Simulation summary

The (001) surface of CaPtGe (space group P21/c) (7.0 Å film) was studied in DFT (PBEsol), where its E_surf equals 1.40 J/m2.

trigonal LiCaGaF6 (11-20) (space group P312) (film 10.2 angstroms in thickness) was studied in hybrid DFT (HSE06), where its E_surf equals 0.64 J/m2.

rhombohedral AgAl6 (11-20) (space group R-3m) (film 4.3 angstroms in thickness) was studied in r2SCAN+D3(BJ)-ATM (remark: doubtful: it includes the strain energy of another functional's geometry), where its E_surf equals 1.22 J/m2.

Within DFT (PBEsol), the (10-10) surface of D019 Fe3Ga (space group P63/mmc) (13.2 Å film) is found to have an E_surf of 2.03 J/m2.

tetragonal Zr2Sb (100) (space group I4/mmm) (film 8.2 angstroms in thickness) was studied in hybrid DFT (HSE06) (remark: doubtful: it includes the strain energy of another functional's geometry), where its E_surf equals 1.64 J/m2.

Within rigid-ion Morse (force field), the (100) surface of Ca2MgO3 (space group Immm) (9.7 Å film) is found to have an E_surf of 1.50 J/m2.

Within DFT-LDA, the (11-20) surface of AuInSb (space group P3m1) (10.1 Å film) (remark: doubtful: it includes the strain energy of another functional's geometry) is found to have an E_surf of 0.87 J/m2.

Within r2SCAN+rVV10, the (010) surface of Ti13Ni2 (space group P-1) (12.8 Å film) (remark: doubtful: it includes the strain energy of another functional's geometry) is found to have an E_surf of 2.44 J/m2.

tetragonal PbTe2 (100) (space group I4/mcm) (film 6.9 angstroms in thickness) was studied in MS1 (remark: doubtful: it includes the strain energy of another functional's geometry), where its E_surf equals 0.22 J/m2.

Within vdW-DF-C09, hexagonal TiCuAl (11-20) (space group P-6m2) (film 6.3 angstroms in thickness) (remark: doubtful: it includes the strain energy of another functional's geometry) is found to have an E_surf of 2.32 J/m2.

Within PET-MAD-S 1.6 (machine-learned potential), the (11-20) surface of hexagonal LiO (dilithium peroxide) (space group P-6m2) (film 6.2 angstroms in thickness) is found to have an E_surf of 1.01 J/m2.

Within hybrid DFT (HSE06), monoclinic V9Ir (110) (space group C2/m) (film 7.9 angstroms in thickness) (remark: doubtful: it includes the strain energy of another functional's geometry) is found to have an E_surf of 3.05 J/m2.

Within AM05, rhombohedral Mg2Ga (10-10) (space group R32) (film 7.7 angstroms in thickness) (remark: doubtful: it includes the strain energy of another functional's geometry) is found to have an E_surf of 0.82 J/m2.

Within DFT (PBEsol), rhombohedral La2Pd6Al (0001) (space group R-3m) (film 11.6 angstroms in thickness) is found to have an E_surf of 1.08 J/m2.

Within HSE12, tetragonal ordered MgIn0.75Ga0.25 (110) (space group P4/mmm) (film 9.1 angstroms in thickness) (remark: doubtful: it includes the strain energy of another functional's geometry) is found to have an E_surf of 0.66 J/m2.

rhombohedral Sc2PBi (11-20) (space group R3m) (film 3.7 angstroms in thickness) was studied in hybrid DFT (HSE06) (remark: doubtful: it includes the strain energy of another functional's geometry), where its E_surf equals 0.81 J/m2.